BaSrAg2Sb2Se6 [Pm] by DFT-r2SCAN → conduction-band effective mass 0.27 m₀
CsRb₃Pb₄Br₁₂ [Im3̄m, no. 229] by DFT-HSE06 → conduction-band effective mass 0.22 m₀
SrSbO3 [C2/m] by LAK → conduction-band effective mass 0.36 m₀
CsKMg₂Sb₂ [P4mm, no. 99] by AM05 → conduction-band effective mass 0.28 m₀
Fr₃KBr₃Cl [Amm2, no. 38] by DFT-r2SCAN → conduction-band effective mass 0.37 m₀
Hf₃ZrN₄O₂ [Amm2, no. 38] by mTASK (remark: doubtful) → conduction-band effective mass 0.34 m₀
UO2F2 [R-3m] by HSE06+D3(BJ) (remark: doubtful) → conduction-band effective mass 7.52 m₀
In₂Ga₂TeSe₂S [Pm, no. 6] by HLE17 → conduction-band effective mass 0.21 m₀
W3SeS4Te [Cm] by r2SCAN+D3(BJ) → conduction-band effective mass 0.57 m₀
SrZn2F6 [P-31m] by DFT-PBEsol → conduction-band effective mass 0.53 m₀
Ga₅NPAs₃ [Imm2, no. 44] by DFT-r2SCAN → conduction-band effective mass 0.07 m₀
Li2BaSiSTe3 [Cm] by HSE12s → conduction-band effective mass 0.34 m₀
BaSr₂CrF₈ [P1̄, no. 2] by DFT-PBEsol (remark: doubtful) → conduction-band effective mass 6.74 m₀
HfZrS₂Se₂ [Pm, no. 6] by HSE06+D3(BJ) (remark: doubtful) → conduction-band effective mass 0.59 m₀
In4GaAs5 [I-4] by DFT-HSE06 → conduction-band effective mass 0.03 m₀
HgB₂C₈N₈ [P3̄m1, no. 164] by r2SCAN+D3(BJ) → conduction-band effective mass 1.34 m₀